Crystal	Symmetry	Method	Result
TiNb₅	#12	r2SCAN	imaginary dielectric function ε2 (interband only) at 3 eV 18; imaginary dielectric function ε2 (interband only) at 5 eV 16
BaAl₂Sb₂	#166	r2SCAN+rVV10	imaginary dielectric function ε2 (interband only) at 3 eV 17; imaginary dielectric function ε2 (interband only) at 5 eV 8.1
PrRhGe	Pnma	r2SCAN	imaginary dielectric function ε2 (interband only) at 0.5 eV 54; imaginary dielectric function ε2 (interband only) at 0.75 eV 50; imaginary dielectric function ε2 (interband only) at 1 eV 39; imaginary dielectric function ε2 (interband only) at 1.25 eV 25; imaginary dielectric function ε2 (interband only) at 1.5 eV 16; imaginary dielectric function ε2 (interband only) at 2 eV 14
Mg₄PdAg	#216	r2SCAN	imaginary dielectric function ε2 (interband only) at 3 eV 5.8; imaginary dielectric function ε2 (interband only) at 5 eV 2.3